Simulation summary

We ran r2SCAN+rVV10 on the cubic TiRu(111)/rhombohedral Bi₂Te₂Se(0001) interface (remark: this method failed a lab check: work of separation) and found that its work of separation is 2.48 J/m².